DFT results

- gallium nitride (GaN), Fe_{Ga}–Nᵢ center, charge +1, spin 5/2, about C1 symmetry, nucleus: Ga with 4 N at 1.89 to 1.91 Å, 3.63 Å from the atom with the most spin: DFT-HSE06 (remark: a state with opposed spins is lower; not HSE06's ground state) nuclear quadrupole coupling constant (NQCC) of gallium-69 47.2 MHz, nuclear quadrupole coupling asymmetry η 0.08, integrated spin magnetization in the atom's Voronoi volume -0.013 electrons, s-orbital spin population in the atom's PAW sphere -0.004 electrons, net p-electron spin within the atom's projector augmented-wave sphere -0.020 electrons, integrated d spin density inside the atomic PAW sphere 0.001 electrons